First-principles data

At the r²SCAN molecular dynamics level, the recoil ejection of MoCl from the surface of (110)-oriented molybdenum with 1.2 × 10¹⁴ chlorine atoms/cm² added to its bare surface (MoCl kicked as a unit along the outward surface normal, shared ligands included, bound by 10 Mo-Mo and 2 Cl-Mo bonds, Mo 1.92 Å below the topmost atom, 0.84 nm² supercell, T = 0 K, one 9.083 eV recoil trajectory) shows a magnetisation integrated within the MoCl group's atomic spheres at t = 155.69 fs of 3.87 μ_B, a magnetisation integrated within the MoCl group's atomic spheres at t = 204.81 fs of 3.99 μ_B and a magnetisation integrated within the MoCl group's atomic spheres at t = 276.26 fs of 3.97 μ_B.